With r²SCAN+rVV10, we obtain for the reaction [CH3S]* + MoO2Cl2 → Cl* + [CH3S]MoO2Cl at a full inhibitor layer of methanethiol (bound by MeSH → CH3S* + ½ H2; 6.2 per nm²) on clean TiN(100) (1.78 nm² cell) (remark: not checked against measurements; other bonds change too) an energy of the adsorbed products relative to the separated reactants of -0.46 eV and an overall energy change of reaction from isolated reactants to isolated products of 0.20 eV. With HSE06-D3(BJ)//r²SCAN+rVV10, we obtain for the reaction N-H* + Hf(NMe2)4 → N-Hf(NMe2)3* + HNMe2 (Hf(NMe2)4 = tetrakis(dimethylamido)hafnium) on β-Si3N4(0001) with 6.0 Si-H and 6.0 NH per nm² (1.50 nm² cell) (remark: not checked against measurements; the gaseous product is hardly bound there) an energy of the adsorbed products relative to the separated reactants of -0.23 eV. With optB88-vdW//r²SCAN+rVV10, we obtain for the reaction HfCl4 → HfCl3* + Cl* at a full inhibitor layer of (tert-butyl)(dimethylamino)dimethylsilane (bound by SiMe2(tBu)(NMe2) → SiC8H20N* + ½ H2; 2.0 per nm²) on bare W(110) (1.48 nm² cell) (remark: not checked against measurements; the inhibitors move aside, over an unknown barrier) an energy of the adsorbed products relative to the separated reactants of -0.66 eV. With HSE06-D3(BJ)//r²SCAN+rVV10, we obtain for the reaction O-H* + HfCpCl3 → O-Hf(C5H5)Cl2* + HCl (HfCpCl3 = trichloro(cyclopentadienyl)hafnium) at a full inhibitor layer of aniline (bound by aniline + OH* → C6H6N* + H2O; 4.2 per nm²) on amorphous HfO2 with 6.7 OH per nm² (1.19 nm² cell) (remark: not checked against measurements; one patch of a glass that a learned potential made) an overall energy change of reaction from isolated reactants to isolated products of 2.29 eV. Calculations on the reaction RuCpEt(CO)2 → Ru(C5H5)Et(CO)* + CO (RuCpEt(CO)2 = dicarbonyl(cyclopentadienyl)(ethyl)ruthenium) on native cobalt oxide, modelled as wurtzite CoO(0001) with 5.7 bridging OH/nm² (1.40 nm² cell) with r²SCAN+rVV10 (remark: not checked against measurements) yield an energy of the adsorbed products relative to the separated reactants of 0.36 eV. Calculations on the reaction C7H18NSi* + H2 → SiMe3(NEt2) + H* at a full inhibitor layer of (diethylamino)trimethylsilane (bound by SiMe3(NEt2) → SiC7H18N* + ½ H2; 1.9 per nm²) on bare Ru(0001) surface (1.57 nm² cell) with r²SCAN+rVV10 (remark: this method missed its lab check on layers' densities and losses) yield an energy of the adsorbed products relative to the separated reactants of -0.44 eV. Calculations on the reaction Mo(MeCp)(CO)2(NO) → Mo(MeCp)(CO)(NO)* + CO (Mo(MeCp)(CO)2(NO) = dicarbonyl(methylcyclopentadienyl)(nitrosyl)molybdenum) at a full inhibitor layer of bis(dimethylamino)dimethylsilane (bound by SiMe2(NMe2)2 + H* → SiC4H12N* + C2H7N; 2.1 per nm²) on amorphous SiO₂ film surface with an areal OH density of 4.1/nm² (1.45 nm² cell) with rev-vdW-DF2//r²SCAN+rVV10 (remark: not checked against measurements; one patch of a glass that a learned potential made; the slab has a lower form) yield an energy of the adsorbed products relative to the separated reactants of 1.69 eV. Calculations on the reaction Co(CO)3(NO) → Co(CO)2(NO)* + CO* at a full inhibitor layer of butanethiol (bound by BuSH → C4H9S* + ½ H2; 6.1 per nm²), less one molecule per cell, on bare Cu(111) surface (1.48 nm² cell) with r²SCAN+rVV10 (remark: not checked against measurements; the inhibitors move aside, over an unknown barrier) yield an energy of the adsorbed products relative to the separated reactants of 0.36 eV.